First-principles data

crystal & system & theory & remark & log10 of the uptake rate ratio of Ru(0001) to SiOCH at 150 °C & log10 of the uptake rate ratio of Ru(0001) to SiOCH at 250 °C & log10 of the uptake rate ratio of Ru(0001) to SiOCH at 350 °C \\
\hline
bare Ru(0001) versus methylated amorphous SiO$_2$ (a model of SiOCH), with 2.8 Si-CH$_3$ and 1.4 OH per nm² & initial uptake of bis(cyclopentadienyl)ruthenium after the inhibitor trimethoxy(propyl)silane (100 Pa; a full layer wherever it stays), precursor partial pressure 10 Pa & transition-state theory on rev-vdW-DF2//r²SCAN+rVV10 (no better than guessing on published processes) & this method missed its lab check on sticking probabilities; first steps on ideal surfaces, not a film's selectivity; one patch of a glass that a learned potential made; the slab may have a lower form; this approach missed its lab check on selectivity; uptake on Ru(0001) may be too high; uptake on SiOCH may be too low & 13.0 & 9.6 & 7.5 \\